compound; space group; case; experiment; functional; formation energy per atom [eV/atom]
arsenic selenide (As2Se3); P-3m1; -; As2Se3 (phase not stated): formation enthalpy -102.51 kJ/mol (single crystal, 298.15 K); r2SCAN+rVV10; -0.10
WOs8Pd; Amm2; -; -; DFT (PBE); 0.02
Sr3CaHfO6; R-3c; -; -; r2SCAN meta-GGA; -3.28
Ca2ThTe4; C2/m; -; -; r2SCAN+rVV10; -1.62
PdZn; P2_13; no spin; -; r2SCAN meta-GGA; -0.50
InN3; R-3m; -; -; r2SCAN meta-GGA; 0.49
Sc2Ni2Sn; P4/mbm; -; -; DFT (PBE); -0.61
U3Ir4Ge4; Immm; -; -; DFT (PBEsol); -0.42
potassium tetrafluoromanganate(III) (KMnF4); C2/c; -; -; r2SCAN+U; -2.95
Sr2H3; P6_3/mmc; -; -; r2SCAN meta-GGA; -0.51
K4I3Cl; Pm-3m; -; -; DFT (PBE); -1.59
Sr2FeRuO6; I4/mmm; -; -; r2SCAN meta-GGA; -2.22